We ran r2SCAN-D4//PBE0-D3(BJ) on the gas-phase reaction SiH3Cl + NH3 → SiH3(NH2) + HCl (remark: not checked against measurements; the barrier from the reactants' complex may be much higher) and found that its single-step enthalpy barrier at 298 K from separated reactants is 49.2 kJ mol⁻¹.
When the gas-phase reaction SbH2Cl → SbH + HCl is calculated with ωB97M-V (remark: not checked against measurements; the program warned about an electronic state; the products need a change of spin), the one-step enthalpy of the transition state relative to the reactants at 298 K is 203.9 kJ mol⁻¹, the single-step Gibbs free energy barrier at 298 K and 1 bar is 201 kJ mol⁻¹, the single-step Gibbs free energy barrier at 500 K and 1 bar is 199 kJ mol⁻¹, the single-step Gibbs free energy barrier at 700 K and 1 bar is 198 kJ mol⁻¹ and the entropy change from reactants to transition state at 298 K and 1 bar, one step is 9 J/(mol K).
We ran r2SCAN-D4//ωB97X-D3(BJ) on the gas-phase silylation Al(CH3CH(CH3)O)(CH3)2 + SiH4 → Al(SiH3)(CH3)2 + CH3CH(CH3)OH (remark: not checked against measurements; the saddle lies below the separated products) and found that its ΔH‡ (298 K, singlet path, vs. separated reactants) is 98.4 kJ mol⁻¹.
When the gas-phase reaction IrCl(CO)2 + H2 → IrH(CO)2 + HCl is calculated with PBE0-D3(BJ) (remark: not checked against measurements; the saddle lies below the separated products; oxidative addition wasn't searched), the single-step enthalpy barrier at 298 K from separated reactants is 37.1 kJ mol⁻¹ and the Eyring activation entropy of one step at 298 K and 1 bar, with separated reactants as reference is -107 J/(mol K).
We ran PBE0-D3(BJ)//ωB97X-D3(BJ) on the reaction AlF₃(g) + SiHCl₃(g) → Al(SiCl₃)F₂(g) + HF(g) (remark: not checked against measurements; the saddle lies below the separated products) and found that its ΔH‡ (298 K, singlet path, vs. separated reactants) is 147.0 kJ mol⁻¹.
We ran ωB97M(2)//PBE0-D3(BJ) on the gas-phase reaction BH2N(CH3)2 → BN(CH3)2 + H2 (remark: the same calculation in ωB97M-V missed its lab check on main-group barriers) and found that its Eyring activation enthalpy at 298 K (single step) is 389.5 kJ mol⁻¹.
We ran ωB97M-V//PBE0-D3(BJ) on the gas-phase reaction Mg(NiPr2)2 → MgH(NiPr2) + iPrN=CMe2 (remark: not checked against measurements; the saddle lies below the separated products) and found that its one-step enthalpy of the transition state relative to the reactants at 298 K is 118.0 kJ mol⁻¹, its single-step Gibbs free energy barrier at 298 K and 1 bar is 121 kJ mol⁻¹, its single-step Gibbs free energy barrier at 500 K and 1 bar is 121 kJ mol⁻¹ and its single-step Gibbs free energy barrier at 700 K and 1 bar is 121 kJ mol⁻¹.
When the gas-phase addition Nb((CH3)3CN)(N(CH3)2)3 + H2O → Nb((CH3)3CNH)(N(CH3)2)3(OH) is calculated with r2SCAN-D4//ωB97X-D3(BJ) (remark: not checked against measurements), the ΔH‡ (298 K, singlet path, vs. separated reactants) is 9.8 kJ mol⁻¹.
When the gas-phase reaction MoO2Br2 + SiH3OH → MoO(OSiH3)(OH)Br2 (second reactant: a molecular model of a lone silanol, in its smallest model; surface modeled: silica) is calculated with r2SCAN-D4//ωB97X-D3(BJ) (remark: not checked against measurements), the ΔH‡ (298 K, singlet path, vs. separated reactants) is 47.6 kJ mol⁻¹.
We ran CCSD(T)//ωB97X-D3(BJ) on the vapor-phase conversion of GeCl₄ and SiH(CH₃)₃ into GeHCl₃ and SiCl(CH₃)₃ by exchange of ligands (remark: not checked against measurements; its basis overbinds saddles with such heavy atoms, so the barrier is probably too low) and found that its ΔH‡ (298 K, singlet path, vs. separated reactants) is 153.2 kJ mol⁻¹.
When the gas-phase reaction MoCl5 + SiH(NH2)3 → MoHCl4 + SiCl(NH2)3 (second reactant: a molecular model of a hydride on nitride; surface modeled: silicon nitride) is calculated with r2SCAN-D4//ωB97X-D3(BJ) (remark: not checked against measurements), the enthalpy of the doublet transition state relative to the separated reactants at 298 K is -10.0 kJ mol⁻¹.
We ran PW6B95-D3(BJ)//ωB97X-D3(BJ) on the reaction TaF₅(g) + SiH₄(g) → Ta(SiH₃)F₄(g) + HF(g) (remark: not checked against measurements) and found that its ΔH‡ (298 K, singlet path, vs. separated reactants) is 177.4 kJ mol⁻¹.
When the gas-phase reaction Al(CH3CH(CH3)O)(CH3)2 + cyclo[OSiH2OSiH2] → Al(OSiH2OSiH2CH3)(CH3CH(CH3)O)(CH3) (second reactant: a molecular model of a siloxane ring of two Si; surface modeled: silica) is calculated with ωB97M-V//ωB97X-D3(BJ) (remark: not checked against measurements), the ΔH‡ (298 K, singlet path, vs. separated reactants) is -51.7 kJ mol⁻¹.
When the gas-phase reaction Sb(NMe2)3 + H2O → Sb(NMe2)2(OH) + HNMe2 is calculated with PBE0-D3(BJ) (remark: not checked against measurements; the barrier from the reactants' complex may be much higher), the single-step enthalpy barrier at 298 K from separated reactants is 13.7 kJ mol⁻¹ and the Eyring activation entropy of one step at 298 K and 1 bar, with separated reactants as reference is -153 J/(mol K).
We ran r2SCAN+rVV10//PBE0-D3(BJ) on the gas-phase reaction Al(CH3CH(CH2)CH3)Br2 → AlHBr2 + CH3C(CH2)CH3 (remark: the same calculation in ωB97M-V missed its lab check on main-group barriers; the saddle lies below the separated products) and found that its Eyring activation enthalpy at 298 K (single step) is 96.1 kJ mol⁻¹.
We ran ωB97M-V//PBE0-D3(BJ) on the gas-phase reaction GeH3(OEt) → GeH3(OH) + C2H4 (remark: not checked against measurements) and found that its one-step enthalpy of the transition state relative to the reactants at 298 K is 262.2 kJ mol⁻¹, its single-step Gibbs free energy barrier at 298 K and 1 bar is 259 kJ mol⁻¹, its single-step Gibbs free energy barrier at 500 K and 1 bar is 258 kJ mol⁻¹ and its single-step Gibbs free energy barrier at 700 K and 1 bar is 256 kJ mol⁻¹.
When the gas-phase ligand exchange Cu(dmap)2 + Si2H6 → CuH(dmap) + CH3N(CH3)CH2CH(CH3)OSiH2SiH3 (dmap: 1-dimethylamino-2-propoxide) is calculated with ωB97M-V//ωB97X-D3(BJ) (remark: not checked against measurements; the saddle lies below the separated products), the enthalpy of the doublet transition state relative to the separated reactants at 298 K is 15.5 kJ mol⁻¹.
We ran ωB97M-V//PBE0-D3(BJ) on the gas-phase reaction Ge(NEtMe)4 + H2O → Ge(NEtMe)3(OH) + HNEtMe (remark: not checked against measurements; the barrier from the reactants' complex may be much higher) and found that its single-step enthalpy barrier at 298 K from separated reactants is 73.0 kJ mol⁻¹, its single-step activation free energy from separated reactants at 298 K and 1 bar is 118 kJ mol⁻¹, its single-step activation free energy from separated reactants at 500 K and 1 bar is 149 kJ mol⁻¹ and its single-step activation free energy from separated reactants at 700 K and 1 bar is 180 kJ mol⁻¹.
We ran r2SCAN-D4//PBE0-D3(BJ) on the gas-phase reaction AlH2(iPr-amd) → AlH2(CH3) + CH3CH(CH3)NC(CH3)NCHCH3 (iPr-amd: N,N'-diisopropylacetamidinate) (remark: the same calculation in ωB97M-V missed its lab check on main-group barriers; the saddle lies below the separated products; a bond opens before this saddle, over an unknown barrier) and found that its Eyring activation enthalpy at 298 K (single step) is 204.4 kJ mol⁻¹.
We ran CCSD(T)//PBE0-D3(BJ) on the gas-phase reaction SiMe(OMe)3 + NH3 → SiMe(NH2)(OMe)2 + MeOH (remark: not checked against measurements; the barrier from the reactants' complex may be much higher) and found that its single-step enthalpy barrier at 298 K from separated reactants is 128.5 kJ mol⁻¹.
When the vapor-phase conversion of GeCl₄ and Si₂H₆ into GeHCl₃ and SiH₃SiH₂Cl by exchange of ligands is calculated with CCSD(T)//ωB97X-D3(BJ) (remark: not checked against measurements; its basis overbinds saddles with such heavy atoms, so the barrier is probably too low), the ΔH‡ (298 K, singlet path, vs. separated reactants) is 179.7 kJ mol⁻¹.
When the gas-phase reaction Si(NMe2)3(NEtMe) → SiH(NMe2)3 + MeN=CHMe is calculated with r2SCAN-D4//PBE0-D3(BJ) (remark: not checked against measurements), the one-step enthalpy of the transition state relative to the reactants at 298 K is 288.8 kJ mol⁻¹.
We ran ωB97M(2)//PBE0-D3(BJ) on the gas-phase reaction BMe2(NHiPr) → BHMe2 + HN=CMe2 (remark: not checked against measurements) and found that its one-step enthalpy of the transition state relative to the reactants at 298 K is 219.8 kJ mol⁻¹.
When the gas-phase reaction Ta(NEt)(OtBu)3 → Ta(NEt)(OH)(OtBu)2 + Me2C=CH2 is calculated with r2SCAN-D4//PBE0-D3(BJ) (remark: not checked against measurements), the one-step enthalpy of the transition state relative to the reactants at 298 K is 212.7 kJ mol⁻¹.